Task: estimate the r2SCAN+rVV10 result for a surface Ga atom (bonded to 2 As, and to 2 F of the adsorbate; 0.5 Å below the adsorbate-free surface's top heavy atom) beside reacted ClF3 (split into Cl (on As), F (on As) and 2 × F (on Ga)) on bare GaAs (110) substrate (adsorbed at a surface density of 0.74 × 10¹⁴ per cm²) (remark: other products may be lower).
Answer: shortest bond length Ga-As 2.41 Å, longest bond length Ga-As 2.43 Å, shortest bond length Ga-F (to the adsorbate) 1.79 Å and longest bond length Ga-F (to the adsorbate) 2.01 Å